[HSE06 hybrid DFT] Fe3Sm4GeO12 (#2): volume = 12 Å³/atom
[r2SCAN+rVV10] Pb7Hg3S10 (C2/m): volume = 26 Å³/atom
[DFT (PBE)] LiSc3Mg3Ga2 (P-62m): volume = 20 Å³/atom
[r2SCAN meta-GGA] RbKSrWO5 (P4/nmm): volume = 17 Å³/atom
[r2SCAN meta-GGA] GaAgPd2 (#123): volume = 15 Å³/atom
[r2SCAN meta-GGA] ScMgPd (P-62m): volume = 19 Å³/atom
[r2SCAN meta-GGA] Bi2Pt2Li3Na (#115): volume = 18 Å³/atom
[HSE06 hybrid DFT] CuCaP (#194): volume = 19 Å³/atom